Simulation summary

compound & space group & system & theory & remark & result \\
\hline
NiRuSi$_{2}$Zr & I$\bar{4}$m2 & - & MACE-MPA-0 (machine-learned potential) & - & bulk modulus 196 GPa \\
HfTi3Si2Ge2 & Pm & -2.25% biaxial strain in the (001) plane & PET-OMAD-S (machine-learned potential) & - & energy relative to the unstrained cell 11.88 meV/atom; mean in-plane stress, positive in tension -5.483 GPa \\
CdMnO$_{2}$ & R$\bar{3}$m & (0001)-plane biaxial strain: +1.5% & MACE-MPA-0 (machine-learned potential) & not the ground state & energy relative to the unstrained cell 4.478 meV/atom; mean in-plane stress, positive in tension 3.673 GPa \\
GaInO$_{3}$ & Cm & +0.8% [001] uniaxial strain & PBEsol & doubtful & hole mass (harmonic mean over directions) 1.947 m_e \\
Pd5In3 & Pbam & +0.5% biaxial strain in the (010) plane & PBE & - & computed band gap 0.00 eV \\
CuAu-ordered In$_{0.5}$Ga$_{0.5}$P & P$\bar{4}$m2 & - & WC & - & elastic Debye temperature 344.7 K \\
InN$_{3}$ScY & P3m1 & (0001)-plane biaxial strain: +3% & PBE & - & lowest optical phonon at the zone centre (negative if imaginary) 90.97 cm⁻¹; mean electronic relative permittivity 9.652 \\
FeO$_{4}$P-II & - & - & r²SCAN & not the ground state & computed band gap 0.53 eV \\